DFT results

| crystal | system | theory | remark | ⁷³Ge quadrupolar coupling constant [MHz] | spin density integrated over the atom's Voronoi cell [electrons] |
|---|---|---|---|---|---|
| alpha-quartz germanium(IV) oxide | Al dopant on a Ge site, charge 0, spin 1/2, about C1 symmetry, nucleus: Ge with 4 O at 1.72 to 1.75 Å, 3.97 Å from the atom with the most spin | DD-PBE0 on HSE06 geometries | HSE06, which gave the structure, may spread the hole too far | 18.4 | -0.001 |